Computed values

| formula | symmetry | case | functional | remark | result | experiment |
|---|---|---|---|---|---|---|
| TaPbSe2 | P-6m2 | -2% uniaxial strain along [11-20] | PBE | - | theoretical bandgap energy 0.00 eV | unstrained TaPbSe2 (P-6m2): band gap = 0 eV (a metal, no gap) |
| Ta2In3 | P4/m | - | PBEsol | - | volume per atom 19.5 A^3/atom | - |
| orthorhombic S1 Se2 Zn3 | Cmc2_1 | - | r2SCAN | - | volume per atom 21.7 A^3/atom | - |
| rhombohedral ordered Sn0.2Si0.8C | R3m | under biaxial strain of +1% in the (0001) plane | SevenNet-l3i5 (machine-learned potential) | - | volume per atom 11.8 A^3/atom | - |
| monoclinic Ag2 Co1 O4 Si1 | Pc | - | PBE+U | - | maximum spin magnetic moment on a single atom 2.700 Bohr magnetons | - |
| monoclinic Ge1 Si11 | Cm | - | MACE-MPA-0 (machine-learned potential) | - | Hill-averaged shear modulus GH 52.11 GPa; VRH Young's modulus 129.8 GPa; polycrystalline Poisson's ratio ν (Hill average) 0.245; theoretical Vickers hardness (Hv, empirical model) 7.869 GPa; isotropic aggregate VP 7.793 km s⁻¹; transverse elastic wave velocity in the polycrystal 4.529 km s⁻¹ | - |
| rhombohedral Bi2 Te3 | R-3m | - | LDA (VWN) | - | theoretical bandgap energy 0.19 eV | band gap = 0.13 eV (trigonal) |
| rhombohedral As1 Au1 I1 Sb1 | R3m | - | TPSS | - | D(E) averaged from about 0.2 eV below to about 0.2 eV above EF 0.609 states/eV per atom; mean Fermi speed 5.824 10⁵ m/s | - |
| orthorhombic C1 Li1 | Immm | biaxially strained by +4.5% in the (001) plane, cell otherwise fixed | PBE+D3(BJ) | - | elastic strain energy 18.43 meV atom⁻¹; average of the two in-plane principal stresses (tension taken as positive) 5.278 GPa | - |
| Cl3 Ti1 | - | 2D sheet | PBE | - | maximum spin magnetic moment on a single atom 0.848 Bohr magnetons | - |
| rhombohedral C4 Hf1 Nb2 V1 | R3m | - | LDA (VWN) | - | D(E) averaged from about 0.2 eV below to about 0.2 eV above EF 0.420 states/eV per atom | - |
| tetragonal Cd1 Hg2 Te4 Zn1 | P-42m | uniaxial [001] strain of +1% | Stillinger-Weber (force field) | - | elastic strain energy 0.367 meV atom⁻¹; σ (uniaxial, tension positive) 0.365 GPa | - |
| orthorhombic Ge1 N4 Si2 | Imma | under biaxial strain of -0.8% in the (001) plane | SevenNet-0 (machine-learned potential) | - | lowest optical-branch frequency at the BZ center (negative for an imaginary mode) 166.5 cm⁻¹ | - |
| trigonal Cd3 Hg3 Se2 Te4 | P3m1 | - | Stillinger-Weber (force field) | without LO-TO splitting | maximum zone-center phonon frequency (no LO-TO splitting) 236 cm⁻¹ | - |
| wurtzite BN | - | +2.4% strain along [1-100], no Poisson relaxation | PBEsol | - | electron effective mass 0.42 m₀ | - |
| 1T-TaSe2 | P-3m1 | - | LDA+SOC | - | D(E) averaged from about 0.2 eV below to about 0.2 eV above EF 0.511 states/eV per atom; mean Fermi speed 5.473 10⁵ m/s | - |
| rhombohedral Cu4 Sb10 Sn1 | R3m | - | PBE | - | E_form 0.15 eV per atom | - |
| monoclinic Ge1 Si1 Ti1 Zr1 | Pm | under biaxial strain of +0.75% in the (001) plane | PET-OMAD-S (machine-learned potential) | - | volume per atom 16.6 A^3/atom | - |
| ordered As2S1.5Se1.5 | - | 2D sheet, lattice parameters set to Sb4S3Se3 values | TPSS | - | theoretical direct band gap 0.589 eV | - |
| tetragonal Cd1 Cu1 O4 Pb2 | P4/mmm | - | LDA | - | volume per atom 15.7 A^3/atom | - |
| monoclinic Ge3 Ni2 Pt2 Si1 | Pm | - | MACE-MPA-0 (machine-learned potential) | - | lowest optical-branch frequency at the BZ center (negative for an imaginary mode) 69.15 cm⁻¹ | - |
| S4 Sn1 Zr1 | - | 2D sheet, lattice parameters set to ZrSnSe4 values | PBE | - | EA 6.32 eV | - |
| Pb2MnNiO5 | Ima2 | - | PBE+U | - | maximum spin magnetic moment on a single atom 3.830 Bohr magnetons | - |
| cubic K4 S4 Sn1 | P-43m | biaxially strained by +1.5% in the (001) plane, cell otherwise fixed | PBE0@PBE | - | theoretical direct band gap 3.547 eV | - |